DFT results

crystal; case; functional; average distance between Ti and the ligand's coordinating O [Å]; Ti–water bond distance (avg.) [Å]; total number of HBs donated to the outer solvating waters; number of hydrogen bonds accepted from outer-sphere water molecules
Ti(H3SiO4)(H2O)5²⁺ (aq); "octahedral, doublet, ligand bound by 1 O, protonated at O ×3; ligand, in any protonation state: silicate"; B3LYP-D4/C-PCM with 12 explicit outer waters; 1.854; 2.130; 12; 3